r²SCAN predicts that Ta2CrFe (space group Cmcm) has a plasma frequency of 2.63 eV, a rms Fermi velocity of 2.13 ×10⁵ m/s, a resistivity times mean free path of 16.7 ×10⁻¹⁶ Ω m², a lowest plasma frequency of 2.39 eV, a highest plasma frequency of 2.78 eV and a resistivity times mean free path along best axis of 14.8 ×10⁻¹⁶ Ω m².

r²SCAN gives La4Ni2N (space group C2/m) a plasma frequency of 2.46 eV, a rms Fermi velocity of 2.58 ×10⁵ m/s, a resistivity times mean free path of 22.6 ×10⁻¹⁶ Ω m², a lowest plasma frequency of 2.20 eV, a highest plasma frequency of 2.76 eV and a resistivity times mean free path along best axis of 18.2 ×10⁻¹⁶ Ω m².

r²SCAN predicts that Sc5MgIr6 (space group Immm) has a plasma frequency of 5.05 eV, a rms Fermi velocity of 7.91 ×10⁵ m/s, a resistivity times mean free path of 16.4 ×10⁻¹⁶ Ω m², a lowest plasma frequency of 4.78 eV, a highest plasma frequency of 5.36 eV and a resistivity times mean free path along best axis of 14.8 ×10⁻¹⁶ Ω m².

r²SCAN gives ordered Sr0.5Ca0.5Pd5 (space group Pmmm) a plasma frequency of 4.56 eV, a rms Fermi velocity of 4.08 ×10⁵ m/s, a resistivity times mean free path of 10.5 ×10⁻¹⁶ Ω m², a lowest plasma frequency of 4.12 eV, a highest plasma frequency of 5.24 eV and a resistivity times mean free path along best axis of 7.27 ×10⁻¹⁶ Ω m².

r²SCAN predicts that EuYTl2 (space group P4/mmm) has a plasma frequency of 4.21 eV, a rms Fermi velocity of 5.63 ×10⁵ m/s, a resistivity times mean free path of 17.0 ×10⁻¹⁶ Ω m², a lowest plasma frequency of 3.72 eV, a highest plasma frequency of 4.44 eV and a resistivity times mean free path along best axis of 15.4 ×10⁻¹⁶ Ω m².

r²SCAN gives La2Pd15Ag2 (space group R-3m) a plasma frequency of 3.09 eV, a rms Fermi velocity of 2.47 ×10⁵ m/s, a resistivity times mean free path of 15.4 ×10⁻¹⁶ Ω m², a lowest plasma frequency of 3.08 eV, a highest plasma frequency of 3.11 eV and a resistivity times mean free path along best axis of 15.3 ×10⁻¹⁶ Ω m².

r²SCAN predicts that Ba2RhHfO6 (space group Fm-3m) has a plasma frequency of 1.77 eV, a rms Fermi velocity of 2.00 ×10⁵ m/s, a resistivity times mean free path of 33.0 ×10⁻¹⁶ Ω m² and a spin polarisation of current of -100 %.

r²SCAN gives Y3Mg3IrPdCu (space group P-6) a plasma frequency of 3.14 eV, a rms Fermi velocity of 3.21 ×10⁵ m/s, a resistivity times mean free path of 19.5 ×10⁻¹⁶ Ω m², a lowest plasma frequency of 2.53 eV, a highest plasma frequency of 4.11 eV and a resistivity times mean free path along best axis of 11.3 ×10⁻¹⁶ Ω m².

r²SCAN gives Ta3Nb6Pt (space group P21/m) a plasma frequency of 3.61 eV, a rms Fermi velocity of 3.19 ×10⁵ m/s, a resistivity times mean free path of 13.4 ×10⁻¹⁶ Ω m², a lowest plasma frequency of 3.10 eV, a highest plasma frequency of 4.15 eV and a resistivity times mean free path along best axis of 10.9 ×10⁻¹⁶ Ω m².

r²SCAN gives CaNiZn11 (space group C2/m) a plasma frequency of 5.33 eV, a rms Fermi velocity of 6.82 ×10⁵ m/s, a resistivity times mean free path of 12.7 ×10⁻¹⁶ Ω m², a lowest plasma frequency of 5.02 eV, a highest plasma frequency of 5.85 eV and a resistivity times mean free path along best axis of 11.3 ×10⁻¹⁶ Ω m².

r²SCAN gives Mn2Pd8In (space group C2/m) a plasma frequency of 3.78 eV, a rms Fermi velocity of 5.32 ×10⁵ m/s, a resistivity times mean free path of 20.1 ×10⁻¹⁶ Ω m², a lowest plasma frequency of 3.26 eV, a highest plasma frequency of 4.22 eV and a resistivity times mean free path along best axis of 16.4 ×10⁻¹⁶ Ω m².

r²SCAN predicts that SrRh4Zn8 (space group I4/mmm) has a plasma frequency of 5.04 eV, a rms Fermi velocity of 6.79 ×10⁵ m/s, a resistivity times mean free path of 14.1 ×10⁻¹⁶ Ω m², a lowest plasma frequency of 3.53 eV, a highest plasma frequency of 5.64 eV and a resistivity times mean free path along best axis of 11.5 ×10⁻¹⁶ Ω m².

r²SCAN gives Ti2Rh2In (space group P4/mbm) a plasma frequency of 3.67 eV, a rms Fermi velocity of 3.23 ×10⁵ m/s, a resistivity times mean free path of 13.4 ×10⁻¹⁶ Ω m², a lowest plasma frequency of 3.47 eV, a highest plasma frequency of 4.02 eV and a resistivity times mean free path along best axis of 12.7 ×10⁻¹⁶ Ω m².

r²SCAN gives Mg3PdGa (space group Pmmn) a plasma frequency of 6.06 eV, a rms Fermi velocity of 9.00 ×10⁵ m/s, a resistivity times mean free path of 12.7 ×10⁻¹⁶ Ω m², a lowest plasma frequency of 5.72 eV, a highest plasma frequency of 6.52 eV and a resistivity times mean free path along best axis of 11.1 ×10⁻¹⁶ Ω m².

r²SCAN predicts that Mg3Ni6Ga2 (space group Im-3m) has a plasma frequency of 3.69 eV, a rms Fermi velocity of 3.89 ×10⁵ m/s and a resistivity times mean free path of 14.8 ×10⁻¹⁶ Ω m².

r²SCAN gives MgCuSn (space group P6_3mc) a plasma frequency of 6.62 eV, a rms Fermi velocity of 8.42 ×10⁵ m/s, a resistivity times mean free path of 10.1 ×10⁻¹⁶ Ω m², a lowest plasma frequency of 6.52 eV, a highest plasma frequency of 6.82 eV and a resistivity times mean free path along best axis of 8.77 ×10⁻¹⁶ Ω m².

r²SCAN gives Mo3Rh5 (space group Cmmm) a plasma frequency of 4.84 eV, a rms Fermi velocity of 4.07 ×10⁵ m/s, a resistivity times mean free path of 9.47 ×10⁻¹⁶ Ω m², a lowest plasma frequency of 4.66 eV, a highest plasma frequency of 4.95 eV and a resistivity times mean free path along best axis of 9.12 ×10⁻¹⁶ Ω m².

r²SCAN+rVV10 gives TlEu2S3 (space group P-3m1) a plasma frequency of 0.65 eV, a rms Fermi velocity of 0.57 ×10⁵ m/s, a resistivity times mean free path of 81.1 ×10⁻¹⁶ Ω m², a lowest plasma frequency of 0.04 eV, a highest plasma frequency of 0.79 eV and a resistivity times mean free path along best axis of 54.4 ×10⁻¹⁶ Ω m².

r²SCAN gives YTaSn (space group P4/nmm) a plasma frequency of 3.29 eV, a rms Fermi velocity of 5.05 ×10⁵ m/s, a resistivity times mean free path of 24.7 ×10⁻¹⁶ Ω m², a lowest plasma frequency of 2.03 eV, a highest plasma frequency of 3.77 eV and a resistivity times mean free path along best axis of 19.8 ×10⁻¹⁶ Ω m².

r²SCAN gives CaCo2B2 (space group Fddd) a plasma frequency of 2.04 eV, a rms Fermi velocity of 3.05 ×10⁵ m/s, a resistivity times mean free path of 38.6 ×10⁻¹⁶ Ω m², a lowest plasma frequency of 1.57 eV, a highest plasma frequency of 2.35 eV and a resistivity times mean free path along best axis of 29.0 ×10⁻¹⁶ Ω m².

r²SCAN predicts that Mg4Rh2GaAl (space group P-6m2) has a plasma frequency of 5.56 eV, a rms Fermi velocity of 5.88 ×10⁵ m/s, a resistivity times mean free path of 10.7 ×10⁻¹⁶ Ω m², a lowest plasma frequency of 4.12 eV, a highest plasma frequency of 6.16 eV and a resistivity times mean free path along best axis of 9.25 ×10⁻¹⁶ Ω m².

r²SCAN gives ordered Ag2Te0.5Se2.5 (space group I4/m) a plasma frequency of 3.99 eV, a rms Fermi velocity of 5.47 ×10⁵ m/s, a resistivity times mean free path of 17.6 ×10⁻¹⁶ Ω m², a lowest plasma frequency of 3.44 eV, a highest plasma frequency of 4.91 eV and a resistivity times mean free path along best axis of 12.0 ×10⁻¹⁶ Ω m².

r²SCAN predicts that Eu3Rh4Al12 (space group P6_3/mmc) has a plasma frequency of 1.92 eV, a rms Fermi velocity of 2.21 ×10⁵ m/s, a resistivity times mean free path of 38.7 ×10⁻¹⁶ Ω m², a lowest plasma frequency of 1.20 eV, a highest plasma frequency of 2.19 eV and a resistivity times mean free path along best axis of 30.8 ×10⁻¹⁶ Ω m².

r²SCAN gives CaRh4As2 (space group P42/mnm) a plasma frequency of 4.06 eV, a rms Fermi velocity of 4.54 ×10⁵ m/s, a resistivity times mean free path of 14.1 ×10⁻¹⁶ Ω m², a lowest plasma frequency of 3.00 eV, a highest plasma frequency of 5.62 eV and a resistivity times mean free path along best axis of 7.41 ×10⁻¹⁶ Ω m².

r²SCAN gives SrMg8Zn4 (space group I4/mmm) a plasma frequency of 5.04 eV, a rms Fermi velocity of 7.52 ×10⁵ m/s, a resistivity times mean free path of 15.7 ×10⁻¹⁶ Ω m², a lowest plasma frequency of 4.60 eV, a highest plasma frequency of 5.83 eV and a resistivity times mean free path along best axis of 12.7 ×10⁻¹⁶ Ω m².

r²SCAN predicts that CuSeS (space group Pmn21) has a plasma frequency of 4.65 eV, a rms Fermi velocity of 5.76 ×10⁵ m/s, a resistivity times mean free path of 13.4 ×10⁻¹⁶ Ω m², a lowest plasma frequency of 4.18 eV, a highest plasma frequency of 5.00 eV and a resistivity times mean free path along best axis of 11.6 ×10⁻¹⁶ Ω m².

r²SCAN predicts that Sc4Ni3Rh (space group Pmmm) has a plasma frequency of 5.70 eV, a rms Fermi velocity of 5.77 ×10⁵ m/s, a resistivity times mean free path of 9.02 ×10⁻¹⁶ Ω m², a lowest plasma frequency of 5.04 eV, a highest plasma frequency of 6.10 eV and a resistivity times mean free path along best axis of 8.08 ×10⁻¹⁶ Ω m².

r²SCAN gives BaIr2P2 (space group C2/c) a plasma frequency of 2.32 eV, a rms Fermi velocity of 4.00 ×10⁵ m/s, a resistivity times mean free path of 38.1 ×10⁻¹⁶ Ω m², a lowest plasma frequency of 1.89 eV, a highest plasma frequency of 2.89 eV and a resistivity times mean free path along best axis of 25.0 ×10⁻¹⁶ Ω m².

r²SCAN predicts that La2PtAuAl6 (space group P4mm) has a plasma frequency of 3.97 eV, a rms Fermi velocity of 5.49 ×10⁵ m/s, a resistivity times mean free path of 18.7 ×10⁻¹⁶ Ω m², a lowest plasma frequency of 3.41 eV, a highest plasma frequency of 4.22 eV and a resistivity times mean free path along best axis of 17.1 ×10⁻¹⁶ Ω m².

r²SCAN gives La8CoRh2Au (space group P2/m) a plasma frequency of 2.01 eV, a rms Fermi velocity of 2.60 ×10⁵ m/s, a resistivity times mean free path of 34.5 ×10⁻¹⁶ Ω m², a lowest plasma frequency of 1.71 eV, a highest plasma frequency of 2.35 eV and a resistivity times mean free path along best axis of 27.2 ×10⁻¹⁶ Ω m².

r²SCAN predicts that Ba3In2Al (space group P2_1/c) has a plasma frequency of 1.14 eV, a rms Fermi velocity of 1.83 ×10⁵ m/s, a resistivity times mean free path of 74.4 ×10⁻¹⁶ Ω m², a lowest plasma frequency of 1.05 eV, a highest plasma frequency of 1.28 eV and a resistivity times mean free path along best axis of 58.8 ×10⁻¹⁶ Ω m².

r²SCAN gives Sc5HfIn2 (space group Pbam) a plasma frequency of 2.50 eV, a rms Fermi velocity of 2.82 ×10⁵ m/s, a resistivity times mean free path of 24.6 ×10⁻¹⁶ Ω m², a lowest plasma frequency of 2.31 eV, a highest plasma frequency of 2.68 eV and a resistivity times mean free path along best axis of 21.3 ×10⁻¹⁶ Ω m².